First-principles data

KGeSe3 (P-1) by r2SCAN+rVV10 -> calculated least direct gap 1.76 eV
NiRuSe4 (P2_1/c) by HSE06 -> calculated band gap 0.82 eV
LaSc2Al3 (P4/mmm) by r²SCAN -> width of hyperbolic range 0.08 eV, mean interband ε2 from 800 to 2500 nm 36
Ti3Co2Al (P4/mmm) by r2SCAN with spin–orbit coupling -> spin magnetisation 0.38 T
Cu2CmO4 (I4_1/a) by r2SCAN+U -> energy above hull 0.0 meV/atom, density 9.07 g/cm³, net moment 0.00 μB per formula unit, formation energy with spin-orbit coupling -1.809 eV/atom
Rb4PuF10 (C2/m) by r2SCAN+U -> volume 19.7 Å³/atom
CdCl2 (P-3m1) by r2SCAN+rVV10 shifted to the HSE06 gap -> refractive index at long wavelengths 1.85, electronic permittivity 3.41, refractive index at 589 nm 1.88, birefringence at long wavelengths 0.041, birefringence at 589 nm 0.043, Abbe number 38; vs observed: CdCl2 (R-3m): refractive index 1.714 (at 589 nm, least principal value)
Zr5Ru4Al (P4/mmm) by r²SCAN -> reflectance (450 nm) 50 %, reflectance (550 nm) 54 %, reflectance (633 nm) 55 %, reflectance (650 nm) 55 %
TiMnRu2 (Fm-3m) by r²SCAN -> mean Bader charge (Ti) 1.45 e, mean Bader charge (Mn) 0.64 e, mean Bader charge (Ru) -1.05 e
Mg6Pt5Cu (P2/m) by r²SCAN -> nearest neighbours (Mg–Pt) 2.70 Å, nearest neighbours (Mg–Cu) 2.74 Å
NaAgSiF6 (P312) by r²SCAN -> electron density of states mass 0.65 m_e, effective density of conduction states at 300 K 1.3e+19 per cm³, hole mass 22 m_e, hole density of states mass 27 m_e, effective density of valence states at 300 K 3.4e+21 per cm³, distance to the next valence band 0.00 eV
Ba3Ho4O9 (R32) by r2SCAN shifted to the HSE06 gap -> refractive index at long wavelengths 1.94, electronic permittivity 3.75, refractive index at 589 nm 1.97, birefringence at long wavelengths 0.026, birefringence at 589 nm 0.031, Abbe number 37
HfZrFeRu (F-43m) by r²SCAN -> interband ε2 (0.5 eV) 45, interband ε2 (0.75 eV) 47, interband ε2 (1 eV) 34, interband ε2 (1.25 eV) 28, interband ε2 (1.5 eV) 23, interband ε2 (2 eV) 20
HfZr2N (Cmc2_1) by r²SCAN -> unscreened plasma energy of free electrons 2.54 eV, least unscreened plasma energy over polarisations 1.61 eV, lowest plasmon 15.33 eV, sunlight absorbed by an opaque piece 46 %, daylight through a 10 nm film 22 %, width of hyperbolic range 0.00 eV
Ag3F5 (C2/m) by r²SCAN -> resistivity times mean free path along worst axis 166 ×10⁻¹⁶ Ω m², spin polarisation of current -100 %
Y2In2Ga (C2/m) by r²SCAN -> plasma frequency 3.05 eV, rms Fermi velocity 3.80 ×10⁵ m/s, resistivity times mean free path 21.4 ×10⁻¹⁶ Ω m², lowest plasma frequency 2.79 eV, highest plasma frequency 3.50 eV, resistivity times mean free path along best axis 15.7 ×10⁻¹⁶ Ω m²
SrPt3Ge2 (P6/mmm) by r²SCAN -> unscreened plasma energy of free electrons 5.75 eV, least unscreened plasma energy over polarisations 4.30 eV, lowest plasmon 15.20 eV, plasmonic quality −ε1/ε2 at 633 nm 0.62, sunlight absorbed by an opaque piece 37 %, daylight through a 10 nm film 39 %
NaMo(SO4)2 (P-3) by r2SCAN+U shifted to the HSE06 gap -> refractive index at long wavelengths 1.71, electronic permittivity 2.94, refractive index at 589 nm 1.74, birefringence at long wavelengths 0.027, birefringence at 589 nm 0.029, Abbe number 45
CsTbZnTeSe2 (Cmcm) by r2SCAN+rVV10 shifted to the HSE06 gap -> refractive index at 589 nm (along a) 2.57, refractive index at 589 nm (along b) 2.38, refractive index at 589 nm (along c) 2.57
C10H8N4O14SYb2 (C2/c) by r2SCAN+rVV10 -> calculated band gap 0.81 eV
AgRh4Te8 (F-43m) by r2SCAN+rVV10 -> reflectance (450 nm) 47 %, reflectance (550 nm) 43 %, reflectance (633 nm) 44 %, reflectance (650 nm) 44 %
NiIr2Pd (R-3m) by r²SCAN -> interband ε2 (0.5 eV) 198, interband ε2 (0.75 eV) 117, interband ε2 (1 eV) 72, interband ε2 (1.25 eV) 46, interband ε2 (1.5 eV) 35, interband ε2 (2 eV) 22
La6AgAl5 (Cmmm) by r²SCAN -> plasma frequency 2.30 eV, rms Fermi velocity 2.62 ×10⁵ m/s, resistivity times mean free path 28.5 ×10⁻¹⁶ Ω m², lowest plasma frequency 2.24 eV, highest plasma frequency 2.38 eV, resistivity times mean free path along best axis 26.8 ×10⁻¹⁶ Ω m²
LaRuIn (C2/m) by r²SCAN -> interband ε2 (0.5 eV) 48, interband ε2 (0.75 eV) 48, interband ε2 (1 eV) 41, interband ε2 (1.25 eV) 39, interband ε2 (1.5 eV) 33, interband ε2 (2 eV) 22